{"formula": "pristine W(110)", "case": "ordered monolayer of the amine C4H11N (R-NH2 → RNH2*, R = butyl), 4.72 × 10¹⁴ molecules/cm², 1 per cell", "xc": "rev-vdW-DF2", "remark": "this kind of calculation missed its lab check; such tilts were far too large", "tilt of the tails from the surface normal [degrees]": 22}
{"formula": "pristine Ru(0001)", "case": "C atom (in C14H17Ru; bonded to H, 2 C and Ru, and to 2 Ru of the surface) of the adsorbed product of the step Ru(EtCp)2 → C14H17Ru* + H* (Ru(EtCp)2 dissociates at a C-H bond of an ethyl's CH3), adsorbed at a surface density of 0.99 × 10¹⁴ per cm²", "xc": "PBEsol ΔSCF on r2SCAN+rVV10 geometries", "remark": "not checked against measurements; the product may have lower forms", "core-level C 1s binding-energy shift (relative to C bonded to H, 2 C and Ru in gaseous Ru(EtCp)2, 1.43, 1.43 and 2.18 Å from its heavy neighbours, after adding the adsorbate-free surface's work function) [eV]": 0.76}
{"formula": "amorphous In2O3", "case": "In atom (bonded to 6 O; 3.22 Å from the defect) at interstitial H (charge +1; as a hydroxyl; nearest metals In at 2.7 Å, In at 2.8 Å, In at 3.1 Å, In at 3.2 Å and In at 3.2 Å)", "xc": "HSE06 on r2SCAN geometries", "remark": "such values missed their lab check, which had only other elements; a learned potential made the glass; includes a lasting rearrangement of the glass", "quadrupole coupling C_Q of ¹¹⁵In [MHz]": -78}
{"formula": "amorphous Al2O3 with 7.2 F per nm²", "case": "surface Al atom (bonded to F and 3 O; 1.6 Å below the adsorbate-free surface's top heavy atom) beside intact adsorbed EtSH, coverage 0.90 per nm²", "xc": "r2SCAN on r2SCAN+rVV10 geometries", "remark": "one small patch, and a learned potential made the glass; the surface is metastable, as it has a lower form; a bond of the surface opens", "Bader charge of Al (ground state) [e]": 2.50, "Bader charge of Al (with the core hole, counting its charge) [e]": 2.95}
{"formula": "amorphous SiO2 bearing 4.1 silicon-bound CH3 groups per square nanometer", "case": "C atom (bonded to 2 N, and to Si of the surface) of intact adsorbed 1,3-dimethylimidazol-2-ylidene, adsorbed at a surface density of 0.69 × 10¹⁴ per cm²", "xc": "r2SCAN on r2SCAN+rVV10 geometries", "remark": "one small patch, and a learned potential made the glass", "Bader charge of C (ground state) [e]": 0.62, "Bader charge of C (with the core hole, counting its charge) [e]": -0.22, "adsorbate's gain of Bader electrons with the core hole (which overstates the charge transfer)": 0.19}
{"formula": "gas-phase fragmentation of the SiF2(NH2)⁻ anion to SiF(NH2)⁻ and atomic fluorine", "xc": "ωB97M-V//ωB97X-D3(BJ)", "remark": "not checked against measurements", "dissociation energy at 0 K [eV]": 6.57}
{"formula": "low-density a-InGaZnO4 model with ρ = 5.24 g·cm⁻³", "case": "Zn atom (bonded to 4 O at 1.87 to 2.02 Å), quenched structure 3, no defects", "xc": "r2SCAN with semicore states", "remark": "such values missed their lab check; a learned potential made the glass", "quadrupole coupling C_Q of ⁶⁷Zn [MHz]": 30.5}
{"formula": "porous organosilicate glass (SiCOH) with a CH3:Si ratio of 2:3 (Si27C18O45H54 model)", "case": "reaction Si-CH3 + HCl → Si-Cl + CH4 of one molecule with one Si-CH3 bond, at one 1.84 Å bond picked for a low transition state, with the attacked Si bonded to O at 1.62, O at 1.62, O at 1.63 and C at 1.84 Å, and the leaving C to 3 H and 1 Si at angles of 111°, 111° and 112° to the bond, at the transition state", "xc": "r2SCAN+rVV10", "remark": "the glass is a bond-switching model", "imaginary wavenumber with the rest of the glass held still [cm-1]": 248, "distance from the attacked Si to the leaving C [Å]": 2.19, "distance from the attacked Si to the molecule's Cl [Å]": 2.68, "distance from the molecule's Cl to the transferred H [Å]": 1.89, "distance from the leaving C to the transferred H [Å]": 1.20}
{"formula": "the gas-phase dissociative ionization e⁻ + ScCl2(NCO) → ScCl2⁺ + NCO + 2 e⁻", "xc": "PBE0-D3(BJ)//ωB97X-D3(BJ)", "remark": "not checked against measurements", "thermochemical threshold energy at 0 K [eV]": 12.27}
{"formula": "AlH(CH3)Br* → Al(CH3)Br* + H* on the Al-terminated Al3Ti(110) surface", "xc": "r2SCAN+rVV10//rev-vdW-DF2", "remark": "this method puts whole depositions too far uphill", "reaction energy (each species adsorbed separately) [eV]": 0.00}
{"formula": "Hf0.5Zr0.5O2 in space group Pca2₁ (No. 29)", "case": "(001) film, equibiaxial strain -1%, one SQS realization, cell contents Hf16Zr16O64", "xc": "DFT (r2SCAN)", "remark": "not checked against measurements", "lattice constant a [Å]": 5.214, "lattice constant b [Å]": 5.000, "lattice constant c [Å]": 5.110}
{"formula": "H loss from CH2* to give CH* and H* on Si-terminated C49-TiSi2(021) (a axis shortest, b axis longest)", "xc": "rev-vdW-DF2", "remark": "not checked against measurements", "reaction energy (each species adsorbed separately) [eV]": -0.33}